DFT results

Q: What does GGA-PBEsol give for a single F adatom on Ir(111) (remark: the same calculation in r2SCAN+rVV10 missed its lab check on barriers)?
A: The Ea for hopping along the fast-diffusion direction is 0.279 eV.

Q: What does r2SCAN+rVV10 give for one adsorbed Mg atom on an Ni(111) substrate (remark: this method missed its lab check on barriers)?
A: The Ea for hopping along the fast-diffusion direction is 0.043 eV.